When a (010)-oriented surface of orthorhombic CoTc$_3$ in Pmmn, No. 59 is calculated with r2SCAN, the surface energy is 2.64 J/m2.
We ran r2SCAN on a (118)-oriented surface of tetragonal Re$_4$W$_2$NbTa$_3$ in I4/mmm, No. 139 and found that its surface energy is 3.52 J/m2.
When the LuNi4As2 (211) surface in P4_2/mnm, No. 136 (no spin) is calculated with r2SCAN, the surface energy is 1.46 J/m2.
We ran r2SCAN on the (001) surface of LiSr4BiTe3 in Pmmn and found that its surface energy is 0.38 J/m2.
We ran r2SCAN on a (010)-oriented surface of orthorhombic SnTaTi$_6$O in Pmn2$_1$, No. 31 and found that its surface energy is 1.90 J/m2.
When a (001)-oriented surface of orthorhombic TiCs$_2$TeS$_2$ in Cmcm, No. 63 is calculated with r2SCAN (remark: may be polar), the surface energy is 0.63 J/m2.
We ran r2SCAN on the (910) surface of Ga9Ge2SiBiAs5 in C2 and found that its surface energy is 0.58 J/m2.
We ran r2SCAN on a (201)-oriented surface of orthorhombic CoMnGe in Pnma, No. 62 and found that its surface energy is 1.58 J/m2.
When a (001)-oriented surface of tetragonal Ta$_2$InBa$_4$TlO$_{12}$ in P4/m, No. 83 is calculated with r2SCAN, the surface energy is 1.06 J/m2.
When a (010)-oriented surface of monoclinic ScNdCs$_2$S$_4$ in P2/c, No. 13 is calculated with r²SCAN+rVV10, the surface energy is 0.51 J/m2.
We ran r2SCAN on a (331)-oriented surface of cubic Ga$_2$Ir in Fm$\bar{3}$m, No. 225 and found that its surface energy is 1.19 J/m2.
When a (116)-oriented surface of tetragonal ordered Sn$_{0.25}$Ge$_{0.25}$Si$_{0.5}$ in I$\bar{4}$2d, No. 122 is calculated with r2SCAN (remark: may be polar), the surface energy is 1.13 J/m2.
We ran r2SCAN on a (110)-oriented surface of cubic ReHf in Pm$\bar{3}$m, No. 221 and found that its surface energy is 2.74 J/m2.
We ran r²SCAN+rVV10 on a (311)-oriented surface of cubic SiAs$_4$Se$_8$ in F$\bar{4}$3m, No. 216 and found that its surface energy is 0.31 J/m2.
We ran r2SCAN on a (001)-oriented surface of tetragonal HfAgSbSe$_4$ in P4$_1$22, No. 91 and found that its surface energy is 0.37 J/m2.
We ran r²SCAN+rVV10 on a (011)-oriented surface of triclinic RaN$_2$O$_6$ in P$\bar{1}$, No. 2 and found that its surface energy is 0.21 J/m2.
We ran r2SCAN on a (10$\bar{1}$1)-oriented surface of hexagonal Ru$_{14}$B$_9$ in P$\bar{6}$, No. 174 and found that its surface energy is 3.14 J/m2.
We ran r2SCAN on a (11$\bar{2}$3)-oriented surface of rhombohedral Ni$_{16}$Nb$_6$Ge$_3$As$_4$ in R$\bar{3}$m, No. 166 (no spin) and found that its surface energy is 1.85 J/m2.
When a (110)-oriented surface of orthorhombic MgSc$_4$S$_8$H$_2$ in Imm2, No. 44 is calculated with r2SCAN, the surface energy is 0.45 J/m2.
We ran r2SCAN on a (11$\bar{2}$3)-oriented surface of rhombohedral Zn$_4$Ba$_4$Ge$_{19}$ in R3c, No. 161 (remark: perhaps lowered by a distortion) and found that its surface energy is 0.77 J/m2.
We ran LDA on a (01$\bar{1}$5)-oriented surface of rhombohedral ReW$_3$Zr$_2$ in R$\bar{3}$m, No. 166 and found that its surface energy is 3.31 J/m2.
We ran r2SCAN on a (010)-oriented surface of monoclinic Ti$_3$Nd$_2$O$_9$ in Cm, No. 8 and found that its surface energy is 2.89 J/m2.
We ran r2SCAN on a (11$\bar{2}$0)-oriented surface of rhombohedral Pt$_2$Ho$_3$ in R$\bar{3}$, No. 148 and found that its surface energy is 1.13 J/m2.
We ran r2SCAN on the (01-12) surface of Ba3HgNb2O9 in P-3m1 and found that its surface energy is 0.80 J/m2.
When the (001) surface of PtTe4 in C2/m is calculated with r²SCAN+rVV10, the surface energy is 0.33 J/m2.
We ran vdW-DF-cx on a (0001)-oriented surface of trigonal Pt$_2$B in P$\bar{3}$m1, No. 164 and found that its surface energy is 1.85 J/m2.
When a (100)-oriented surface of cubic Ni$_{22}$Y$_7$ in Fm$\bar{3}$m, No. 225 is calculated with r2SCAN, the surface energy is 1.84 J/m2.
When a (101)-oriented surface of orthorhombic Ir$_3$LiGe$_2$ in Pnma, No. 62 is calculated with r2SCAN, the surface energy is 1.39 J/m2.
We ran r2SCAN on a (001)-oriented surface of tetragonal Pd$_5$Y$_2$Si$_2$ in P4/mmm, No. 123 and found that its surface energy is 1.54 J/m2.
We ran r²SCAN+rVV10 on a (105)-oriented surface of orthorhombic Cu$_2$BiSbS$_4$ in Pmn2$_1$, No. 31 and found that its surface energy is 0.49 J/m2.
We ran r2SCAN on the (100) surface of Ba2BiInO6 in Fm-3m and found that its surface energy is 1.05 J/m2.
We ran r2SCAN on a (011)-oriented surface of monoclinic Na$_7$Be$_8$MnSiO$_{32}$As$_7$ in C2, No. 5 and found that its surface energy is 0.73 J/m2.